Simulation summary

We ran rev-vdW-DF2//r2SCAN+rVV10 on the reaction N-H* + AlH3(NEtMe2) → N-AlH2(NEtMe2)* + H2 (first ligand exchange) on (0001) face of β-Si₃N₄ bearing 6.0 NH₂ and 6.0 NH per 100 Å² (calculated in a cell of 1.50 square nanometers) (remark: not checked against measurements; includes a rearrangement after desorption) and found that its desorption energy of the gaseous product is -0.28 eV. When the etch step (*Ge)(*GeH)GeF2 + HF(g) + H2O(g) → (*GeH)GeF3 + *GeH + H2O(g) (HF breaking the Ge-Ge back bond, with H2O as the proton's relay; once the site has reacted with 1 HF) on (110)-oriented germanium in which every top surface atom carries one H atom (computational cell spanning 1.36 nm² in the surface plane) is calculated with rev-vdW-DF2//r2SCAN+rVV10 (remark: not checked against measurements; a better way to the gas may need less; other bonds change too), the desorption energy of the gaseous product is 0.31 eV. When the reaction O-AlEt2* + H2O2 → O-AlEt(OOH)* + C2H6 (co-reactant's ligand exchange; following O-H* + AlEt3 → O-AlEt2* + C2H6; the grafted Al is bonded to one O and one OH of the surface) on α-cristobalite SiO₂(101) surface with 4.9 single silanol groups/nm² (calculated in a cell of 1.63 square nanometers) is calculated with HSE06-D3(BJ)//r2SCAN+rVV10 with a CCSD(T) cluster correction (remark: not checked against measurements; includes a rearrangement after desorption), the desorption energy of the gaseous product is -0.14 eV. We ran RPBE//r2SCAN+rVV10 on the etch step *AsH2 + *AsH → *As + AsH3(g) (AsH3 forming from AsH2 and a neighbouring AsH; once the site has reacted with 3 HCl) on bare GaAs(110) (1.35 nm² cell) (remark: not checked against measurements; a better way to the gas may need less; the product's form varies between like surfaces) and found that its desorption energy of the gaseous product is -0.17 eV. We ran RPBE//r2SCAN+rVV10 on the etch step *OH + *OH → *O + H2O(g) (H2O forming from OH and a neighbouring OH; once the site has reacted with 2 HBr) on clean IrO₂(110) surface (simulation cell with a 1.20 nm² cross-section parallel to the surface) (remark: not checked against measurements; a better way to the gas may need less; a structure isn't fully relaxed; its electronic state is in doubt) and found that its desorption energy of the gaseous product is 1.17 eV. We ran r2SCAN+rVV10 on the etch step *Zr + *OH + HCl(g) → *Zr-Cl + H2O(g) (HCl turning OH into H2O; once the site has reacted with 1 HCl) on pristine (001) facet of monoclinic-phase ZrO₂ (computational cell spanning 1.07 nm² in the surface plane) (remark: not checked against measurements; includes a rearrangement after desorption; the reference surface relaxed to a lower form; the surface is metastable, as it has a lower form) and found that its desorption energy of the gaseous product is 0.16 eV.